DFT results

Compound & System & Method & Remark & Result \\
\hline
adsorbed MoCl$_{5}$ on the Si-terminated tetragonal-phase MoSi$_{2}$(112) slab with a preadsorbed CH$_{3}$ coverage of 6.5 nm⁻² & 1.24 nm² cell & optB88-vdW//rev-vdW-DF2 & the same calculation in rev-vdW-DF2 missed its lab check on clean surfaces; the surface itself rearranges; includes a transfer of charge that depends on the cell, and is probably overstated; it may split as it lands; the layer has a lower arrangement that the search missed; may include a further rebuilding of the surface & E$_{ad}$ (negative = bound) -1.44 eV \\
bond scission in SiHN(C(CH$_{3}$)(NCH(CH$_{3}$)$_{2}$))(CH(CH$_{3}$)$_{2}$)* giving iPr-amd* + SiH* on CoSi$_{2}$(110) with mixed Co/Si termination & iPr-amd: N,N'-diisopropylacetamidinate & harmonic transition-state theory on RPBE//rev-vdW-DF2 & the barrier may be too low, as DFT didn't follow the whole path & log10 of the forward rate constant in s⁻¹ at 200 °C 10.0; log10 of the forward rate constant in s⁻¹ at 300 °C 10.7; log10 of the forward rate constant in s⁻¹ at 400 °C 11.1; base-10 logarithm of the per-site reverse rate constant in s⁻¹ at 300 °C and unit coverages 2.4 \\
Ca adsorbed on free-standing single-layer 2H-WS$_{2}$ & - & HSE06 & depends on the cell's size; not checked against measurements & binding energy of the free neutral atom to the sheet (positive if bound) 0.60 eV \\
clean (-111) face of HfO$_{2}$ in the monoclinic phase & reacted Br2 (split into Br (on Hf) and Br (on O)), coverage 0.76 per nm² & r2SCAN on r2SCAN+rVV10 geometries & other products may be lower & adsorbate-induced VL shift vs. the surface before adsorption 0.16 eV \\
bare rutile TiO$_{2}$(110) & ordered monolayer of the phosphonic acid C12H11O3P (R-PO(OH)2 → RPO3H* + H*, R = biphenyl-4-yl, H* on a surface anion), 3.49 molecules per nm², 2 per cell & r2SCAN+rVV10 on rev-vdW-DF2 geometries & this kind of calculation missed its lab check; sensitive to the slab's thickness; such changes were mostly too negative; protons moved, so the layer isn't quite the equation's product & ΔWF upon coating (vacuum-level offset, band bending not included) -1.82 eV \\
clean bixbyite In$_{2}$O$_{3}$(111) surface & etch step *OH + *OH → *O + H2O(g) (H2O forming from OH and a neighbouring OH; once the site has reacted with 2 HF), 1.78 nm² cell & rev-vdW-DF2//r2SCAN+rVV10 & not checked against measurements; the initial surface may have a lower form; the product is barely a minimum & backward barrier from the surface-bound products 0.03 eV \\
Br/graphene (one Br atom, pristine free-standing sheet) & - & RPBE-D3(0) on r2SCAN+rVV10 geometries & r2SCAN+rVV10 missed the one such barrier measured; bonds of the sheet break open; may not be converged; partly strain, at r2SCAN+rVV10's lattice constant & energy of the penetration transition state with respect to the isolated atom 13.01 eV; energy relative to ½ Br$_{2}$ at the transition state for passing through 14.13 eV \\
amorphous In-Ga-O with In:Ga = 2:1 & Ga atom (bonded to 4 O; 3.10 Å from the defect) at an O vacancy with one H 4.1 Å away (charge -1; as H on metal; the missing O was bonded to 1 In and 2 Ga; the metals nearest to the vacant site are In at 1.6 Å, In at 1.6 Å, In at 2.9 Å, In at 3.2 Å and Ga at 3.5 Å) & HSE06 on r2SCAN geometries & such values missed their lab check; a learned potential made the glass; metals trap two of the electrons, and in HSE06 such forms are almost never as stable as charge +1 & C_Q (e²qQ/h) of ⁷¹Ga 16.4 MHz \\